Calculated properties

Q: What does PBEsol on r²SCAN+rVV10 geometries give for a free-standing (001) film of 6 cation layers cut from monoclinic (P21/c) Hf0.5Zr0.5O2 (Hf and Zr in alternate planes, 2×1 cell, bare, doped with 2 Nd for Hf and 1 O vacancy per 53 Å² cell, dopants in the outermost cation layer at the face with the lower vacuum level before doping) (remark: the same calculation in r2SCAN+rVV10 missed its lab check; includes a lasting rearrangement of the host)?
A: The Nd segregation energy relative to the central layer of the film, negative for favorable segregation is -0.898 eV per Nd.

Q: What does PBEsol on r²SCAN+rVV10 geometries give for a free-standing TiO2(110) thin film (rutile, P42/mnm, 6 cation layers) (2×1 cell, bare, 2 Nd_Ti + 1 V_O per 38 Å² cell, dopants in the second cation layer) (remark: the same calculation in r2SCAN+rVV10 missed its lab check)?
A: The Nd segregation energy relative to the central layer of the film, negative for favorable segregation is -0.018 eV per Nd.

Q: What does one-shot HSE06 on r²SCAN+rVV10 orbitals and geometries give for a free-standing (001) film of 6 cation layers cut from monoclinic (P21/c) ZrO2 (2×1 cell, bare, doped with 2 Nd for Zr and 1 O vacancy per 54 Å² cell, dopants in the second cation layer) (remark: the same calculation in r2SCAN+rVV10 missed its lab check; includes a lasting rearrangement of the host; the doped film is only metastable with the dopants in the middle; includes a rearrangement of a face with the dopants in the middle)?
A: The Nd segregation energy relative to the central layer of the film, negative for favorable segregation is -0.640 eV per Nd.